We ran r2SCAN+rVV10 on Sr3OSe2 (space group C2/c) and found that its zz component of the O electric-field-gradient tensor in its principal axis system is -0.90 ×10²¹ V/m², its oxygen electric field gradient (EFG) asymmetry parameter is 0.57, its O quadrupolar coupling constant C_Q (absolute value) is 0.560 MHz and its highest zero-field quadrupole resonance frequency of the O nuclei is 0.159 MHz.
When glaserite-type Tl2MoO4 is calculated with r2SCAN, the zz component of the Mo electric-field-gradient tensor in its principal axis system is -1.76 ×10²¹ V/m², the molybdenum electric field gradient (EFG) asymmetry parameter is 0.00, the Mo quadrupolar coupling constant C_Q (absolute value) is 0.939 MHz and the highest zero-field quadrupole resonance frequency of the Mo nuclei is 0.282 MHz.